DFT results

| Crystal | Space group | Method | Volume [Å³/atom] |
|---|---|---|---|
| Pd3PbH | Pm-3m | DFT (r2SCAN) | 14.0 |
| GaAlS3 | P3c1 | r2SCAN+rVV10 | 20.2 |
| ordered Mg₀.₅Cd₀.₅S | #122 | r2SCAN+rVV10 | 23.7 |
| Be₂Ga₂Al₄O₁₁ | #15 | DFT (PBEsol) | 8.9 |
| Ba₂Co₇As₂₄ | #148 | DFT (LDA) | 16.8 |
| Pd₃₀Zn₄As | #47 | DFT (r2SCAN) | 14.8 |
| MoSb₁₂As₁₁Te₃₅I | #6 | r2SCAN+rVV10 | 31.5 |
| Eu₂Mn₅Al₁₂ | #166 | DFT (r2SCAN) | 16.9 |
| Sc₄Mo₁₂N₂₁ | #189 | DFT (r2SCAN) | 10.3 |
| Pd₅AlTe₂ | #139 | DFT (r2SCAN) | 20.0 |
| In2Ru2O7 | Fd-3m | r2SCAN+rVV10 | 11.2 |
| Li₃SiSe₄ | #2 | r2SCAN+rVV10 | 22.9 |
| Ge₂₀Si₃ | #223 | DFT (r2SCAN) | 25.3 |
| pyrite-type CdSe₂ | - | r2SCANh | 24.7 |
| Cu₂₈Zn₁₂Ga₁₁ | #160 | DFT (r2SCAN) | 12.9 |
| Fe₃Co₃B₂Te | #132 | DFT (r2SCAN) | 11.8 |
| Ba₅Mo₄SbO₈F₂₁ | #1 | DFT (r2SCAN) | 15.0 |
| Li₂CdSe₂ | #31 | r2SCAN+rVV10 | 22.3 |
| K₂BeSiS₄ | #15 | DFT (r2SCAN) | 22.6 |
| PbMg₈Si₇F₄₈ | #1 | DFT (r2SCAN) | 11.1 |
| ordered Cs₀.₅Rb₀.₅BaHfTaO₆ | #115 | DFT (r2SCAN) | 14.1 |
| NiGe₂O₆ | #62 | DFT (r2SCAN) | 9.3 |
| Li₃Zn₂Be₂Al₃S₁₀ | #122 | DFT (r2SCAN) | 18.4 |
| MgCoPt₂ | #139 | DFT (r2SCAN) | 14.4 |